Calculated properties

* 6-atom Mo cluster on the unpassivated (001) surface of β-Mo2N-type tetragonal W2N, unreacted on the surface: r2SCAN+rVV10 (remark: this method missed its lab check; rests on an intact structure that is metastable against reacting with the surface; the slab's magnetism may be an artefact; the surface is metastable, as it has a lower form) energy of the heaped or upright form less the flat-lying form 0.28 eV
* CH3CH(CH3)CH3 adsorbed on the (110) facet of Al3Ti with Al as the terminating layer: r2SCAN+rVV10//rev-vdW-DF2 (remark: the same calculation in rev-vdW-DF2 missed its lab check on binding energies) harmonic free energy of adsorption at 10 Pa (200 °C) 0.76 eV, harmonic free energy of adsorption at 10 Pa (300 °C) 0.98 eV, harmonic free energy of adsorption at 10 Pa (400 °C) 1.19 eV
* a parallel bilayer of MoSe2 sliding from AbA BcB to AbA CaC stacking, at +2% biaxial strain, sites lettered from the bottom, anions in capitals: r2SCAN+rVV10 (remark: this method missed its lab check) width of a shear domain wall (Frenkel-Kontorova model) 3.73 nm
* SiCl3CH3 adsorbed on the (10-12) facet of TaSi2 with Si as the terminating layer: detailed balance with unit sticking on optB88-vdW//rev-vdW-DF2 (remark: the same calculation in rev-vdW-DF2 missed its lab check on binding energies) log10 of the desorption rate constant in s⁻¹ (200 °C) 10.9, log10 of the desorption rate constant in s⁻¹ (300 °C) 11.7, log10 of the desorption rate constant in s⁻¹ (400 °C) 12.3
* amorphous In-Zn-O with In:Zn = 1:3, O atom (neighbours In at 2.04 Å (which has 5 O), Zn at 2.04 Å (4 O), Zn at 2.05 Å (5 O), Zn at 2.43 Å (5 O), Zn at 2.45 Å (5 O)), melt-quench model no. 2, without defects, 1 eV smearing, energy calibration from the experimental ZnO peak position: r2SCAN with a full core hole (remark: not checked against measurements; a learned potential made the glass) peak cross-section of the O K-edge absorption (the only peak) 1.00 Mb
* the gas-phase dissociative ionization e⁻ + GaCpMe → GaCp + CH3⁺ + 2 e⁻: ωB97M-V//ωB97X-D3(BJ) (remark: not checked against measurements) thermochemical threshold energy at 0 K 9.97 eV
* methylated amorphous SiO2 as a model for SiOCH, with 2.8 Si–CH3 nm⁻² and 1.4 OH nm⁻², pentakis(dimethylamido)tantalum adsorbed on a full inhibitor layer of acetic acid (bound by AcOH + OH* → C2H3O2* + H2O; 0.7 per nm²), surface cell area 1.45 nm², p = 10 Pa: transition-state theory on optB88-vdW//r2SCAN+rVV10 (remark: not checked against measurements; one patch of a glass that a learned potential made; the slab may have a lower form; with estimated vibrations) log10 of the equilibrium fractional coverage by the intact molecule, ignoring reactions (250 °C) -7.7
* AlTi4N3 (space group P63/mmc), r2SCAN structure: HSE06 mean Fermi velocity 3.95 ×10⁵ m/s
* gas-phase dissociation SiH3(tBu)⁺ → SiH3 + tBu⁺: ωB97M-V//ωB97X-D3(BJ) (remark: not checked against measurements) dissociation energy at 0 K 1.03 eV
* isolated neutral H–Cu atom pair, pair energy minus the sum of the isolated-atom energies, lowest state found: scalar-relativistic Hartree-Fock (remark: not checked against measurements) interaction energy (0.25 Å apart) 398.3 eV, interaction energy (0.3 Å apart) 254.9 eV, interaction energy (0.35 Å apart) 168.4 eV, interaction energy (0.4 Å apart) 114.6 eV, interaction energy (0.45 Å apart) 80.07 eV, interaction energy (0.5 Å apart) 57.30 eV
* NiSi2-on-NiSi2(111) thermal ALD (Si termination, Ni(iPr-dad)2 precursor, then SiH3CH3 reactant), doses: 10 Pa for 2 s then 100 Pa for 10 s, with 5 s purges, iPr-dad: 1,4-diisopropyl-1,4-diazabutadiene: a mean-field microkinetic model on RPBE//rev-vdW-DF2 (worse than guessing on published processes) (remark: this model missed its lab check; growth from the precursor alone may be false; the model has no sink for the precursor's carbon, so any that stays limits growth; saturation is unsure, as dense layers rebuild the surface; no growth of NiSi2; that may be false, as this functional puts deposition too far uphill) net Ni growth per cycle (100 °C) 0.00 atoms/nm², net Si growth per cycle (100 °C) 0.00 atoms/nm², net Ni growth per cycle (200 °C) 0.00 atoms/nm², net Si growth per cycle (200 °C) 0.00 atoms/nm², net Ni growth per cycle (300 °C) 0.00 atoms/nm², net Si growth per cycle (300 °C) 0.00 atoms/nm²
* monoclinic HfO2 (space group P21/c), gold at an interstitial site, charge 0, spin 1/2, about C1 symmetry, nucleus: O with 4 Hf at 2.13 to 2.33 Å, 2.95 Å from the atom with the most spin: PBEsol on HSE06 geometries (remark: this charge is never the stable one; the sign means little, as η is near 1) quadrupole coupling eQVzz/h of ¹⁷O 0.26 MHz
* 0°-aligned WS2/WS2 bilayer (bottom layer AbA, top layer BcB), site letters run upward through the stack, cations lowercase and anions uppercase: rev-vdW-DF2 (remark: not checked against measurements; sensitive to the choice of valence shells) interlayer spacing between the facing atomic planes 3.052 Å
* 4H-SiC, lanthanum-for-carbon substitution, polytype 4H, h site of the C sublattice, charge q = -1, relaxed geometry with off-site La: r2SCAN on-site force constant of La (softest direction) 13.4 eV/Å², on-site force constant of La (intermediate direction) 15.7 eV/Å², on-site force constant of La (stiffest direction) 18.1 eV/Å²
* Σ17 (410) symmetric grain boundary with tilt axis [001] in fcc-Rh: r2SCAN (remark: not checked against measurements) work of separation 3.92 J/m²
* Cl-covered cubic TaN(100) at a coverage of 20.8 Cl atoms/nm², starting from the clean surface, reaction Cl(g) → Cl(surface), cell area 0.77 nm²: r2SCAN+rVV10 (remark: not checked against measurements; a rebuilt layer, which a real surface needn't reach; r2SCAN+rVV10's magnetism here may be an artefact; the slab may be too thin; the starting surface has a lower form) mean reaction energy (from zero up to this coverage) -3.63 eV
* clean (100) surface of silicon with p(2×2) ordering of buckled dimers, surface Si atom (bonded to 3 Si, and to Al of the adsorbate; 0.3 Å below the adsorbate-free surface's top heavy atom) beside reacted AlMeCl2 (split into AlCl2 (on Si) and CH3 (on Si)), adsorbed at an areal density of 0.85/nm²: PBEsol ΔSCF on r2SCAN+rVV10 geometries (remark: its lab check passed, but had no case like this; other products may be lower) core-level Si 2p3/2 binding energy (from the vacuum level of the adsorbate-free surface, calibrated to one measured line) 104.47 eV, core-level Si 2p3/2 binding-energy shift (relative to the substrate's own line) 0.13 eV
* reaction Ti(CH3CH(CH3)O)2(NH)* → Ti(CH3CH(CH3)O)2N* + H* on N/Ti-terminated TiN(100): harmonic transition-state theory on RPBE//rev-vdW-DF2 log10 of the forward rate constant in s⁻¹ (200 °C) -1.7, log10 of the forward rate constant in s⁻¹ (300 °C) 0.7, log10 of the forward rate constant in s⁻¹ (400 °C) 2.4, log10 of the backward rate constant in s⁻¹ (300 °C, per site at unit coverages) 6.4
* CaSi (space group Cmcm), stoichiometric composition: PBEsol + transition-state theory with r2SCAN vibrations (remark: the same calculation in r2SCAN missed its lab check on diffusion in compounds; a lower path may exist) Arrhenius activation energy at 300 °C of the net-transport (not tracer) diffusivity of whole formula units (along a) 2.81 eV, log10 of the net-transport (not tracer) diffusivity of whole formula units in cm²/s at 100 °C (along a) -38.5, log10 of the net-transport (not tracer) diffusivity of whole formula units in cm²/s at 300 °C (along a) -25.3, log10 of the net-transport (not tracer) diffusivity of whole formula units in cm²/s at 400 °C (along a) -21.6
* Lu3Ru2Ge3 (space group Cmcm), r²SCAN geometry, a < b < c setting: HSE06 + Boltzmann transport with a constant relaxation time (remark: the same calculation in r2SCAN missed its lab check on Hall coefficients for a constant mean free path; so anisotropic that a polycrystal's value can lie far from the mean) ordinary weak-field Hall coefficient at 295 K (negative if electron-like) (field along a) 7.90 ×10⁻¹⁰ m³/C, ordinary weak-field Hall coefficient at 295 K (negative if electron-like) (field along b) 10.1 ×10⁻¹⁰ m³/C, ordinary weak-field Hall coefficient at 295 K (negative if electron-like) (field along c) 8.97 ×10⁻¹⁰ m³/C, ordinary weak-field Hall coefficient at 295 K (negative if electron-like) (averaged over directions) 9.00 ×10⁻¹⁰ m³/C
* isolated slab with 12 metal-atom layers built from bulk ferroelectric Pca21 ZrO2 in the (011) orientation, polar axis along c, 1×2 supercell, 1 O²⁻ transferred from the negative to the positive surface per 76 Å²: r2SCAN+rVV10 (remark: not checked against measurements) mean cation Bader charge in cation layer 1 (counted from the polarization's positive face) 2.60 e, mean cation Bader charge in cation layer 2 (counted from the polarization's positive face) 2.66 e, mean cation Bader charge in cation layer 3 (counted from the polarization's positive face) 2.68 e, mean cation Bader charge in cation layer 4 (counted from the polarization's positive face) 2.68 e, mean cation Bader charge in cation layer 5 (counted from the polarization's positive face) 2.68 e, mean cation Bader charge in cation layer 6 (counted from the polarization's positive face) 2.68 e
* interstitial H in amorphous In-Zn oxide (In:Zn = 1:2), mean over sites: HISS (remark: a learned potential made the glass; not checked against measurements; leaves out levels buried in the valence band, so may be too shallow; some of its traps are shallow in r2SCAN, and may ionise in a larger cell) filled Kohn-Sham defect level relative to the conduction band minimum (charge -1, as a hydroxyl beside two trapped electrons) -0.97 eV
* reaction [WO(OH)3(H2O)2] + Cl⁻ + H⁺ ⇌ [WOCl(OH)2(H2O)2] + H2O in aqueous solution: ωB97M-V/C-PCM//B3LYP-D4 with no outer waters and a literature proton hydration energy (remark: not checked against measurements, and ωB97M-V/SMD's mean absolute error on binding constants is 8.1 log units) log10 of the equilibrium constant at 25 °C 5.4
* borosilicate glass (BSG) with 4 B atoms per 15 Si atoms (Si30B8O72 cell), reaction Si-O + H2O → Si-OH + H-O of one molecule with one Si-O bond, attack on the Si of an SiO4 unit at one 1.62 Å bond chosen for a low saddle point, leaving O shared by 2 Si with a bridging angle of 149°: rev-vdW-DF2 on r2SCAN+rVV10 geometries (remark: not checked against measurements; the glass is a bond-switching model) energy of the molecule beside the bond before it reacts (relative to the free gas and the empty glass) -0.09 eV
* zinc-blende CdTe, arsenic-for-tellurium substitution neighboring hydrogen at an interstitial site, charge 0, C3v symmetry, local vibrational mode: the highest of 3, mainly a stretch of As-H: r2SCAN (remark: the neighbours' giving way would lower it by roughly 1%) anharmonic fundamental wavenumber (along this mode alone) 2007 cm-1, anharmonic first-overtone wavenumber 3971 cm-1, anharmonic fundamental wavenumber (with D in place of H) 1438 cm-1, anharmonic H/D wavenumber ratio 1.395, anharmonic change of the wavenumber (from the harmonic one) -2.9 %
* wurtzite ZnO (space group P63mc), carbon-for-oxygen substitution neighboring an oxygen monovacancy, in the lowest-lying minimum on its diffusion path: PBEsol (remark: a rival form or path lies close; not checked against measurements) lowest principal value of the elastic dipole (positive if it expands the crystal) (charge 0) -3.3 eV, middle principal value of the elastic dipole (positive if it expands the crystal) (charge 0) 7.3 eV, highest principal value of the elastic dipole (positive if it expands the crystal) (charge 0) 8.9 eV
* Pca21-phase ZrO2 doped with 3.12% Ga and 3.12% Sc (cation-site basis) and containing 1.56% compensating O vacancies (O-site basis), σ = 0, Zr30GaScO63 SQS (one configuration), homogeneous P reversal through Pbcm, O anions traversing the metal planes: r2SCAN (remark: not checked against measurements) switching barrier 131.8 meV per formula unit, energy of the reversed state relative to the start, with the dopants left in place 2.4 meV per formula unit, spontaneous polarization (half the charge switched along c) 69.3 μC/cm²
* hydrogenated a-C containing 36 atom % H (C96H54 supercell), reaction C=C + H2O → C(OH)-CH of one molecule with one C=C bond, at one 1.33 Å bond picked as typical, with the attacked C bonded to 3 C, and the double bond's other C to 3 C at angles of 108° and 125° to the bond, with the molecule beside it, before it reacts: r2SCAN+rVV10 (remark: the glass is a bond-switching model) Bader charge of the attacked C 0.06 e, Bader charge of the double bond's other C -0.20 e, Bader charge of the molecule's O -1.24 e, Bader charge of the transferred H 0.60 e
* methylated silica glass (SiCOH) with equal numbers of methyl groups and Si atoms (simulation cell Si22C22O33H66), reaction Si-O + HCl → Si-Cl + H-O of one molecule with one Si-O bond, at one 1.64 Å bond picked for a low transition state, with the attacked Si bonded to O at 1.61, O at 1.64, O at 1.64 and C at 1.84 Å, and the leaving O to 2 Si at an angle of 127° to the bond, at the transition state: r2SCAN+rVV10 (remark: the glass is a bond-switching model) distance from the attacked Si to the leaving O 2.02 Å, distance from the attacked Si to the molecule's Cl 2.34 Å, distance from the molecule's Cl to the transferred H 2.18 Å, distance from the leaving O to the transferred H 0.98 Å
* perovskite SrHfO3, (110) film at +2% biaxial strain, space group Pnma, pseudocubic axes a ≤ b: PBEsol on r2SCAN+rVV10 geometries (remark: this method missed its lab check) optical permittivity along a 4.44, optical permittivity along b 4.44, optical permittivity along c 4.44
* wurtzite CdSe (space group P63mc), Si on Se's site: HSE06 (remark: spin-orbit coupling matters here, and is left out; a charge may not be stable) transition level above valence band (+4/+3) 0.34 eV, transition level below conduction band (+4/+3) 1.24 eV, transition level above valence band (+3/+2) 0.37 eV, transition level below conduction band (+3/+2) 1.21 eV
* BH2OC(CF3)(CHC(CF3)(O))/Ru(0001): detailed balance with unit sticking on optB88-vdW//rev-vdW-DF2 (remark: the same calculation in rev-vdW-DF2 missed its lab check on binding energies) log10 of the desorption rate constant in s⁻¹ (200 °C) -14.0, log10 of the desorption rate constant in s⁻¹ (300 °C) -8.2, log10 of the desorption rate constant in s⁻¹ (400 °C) -4.1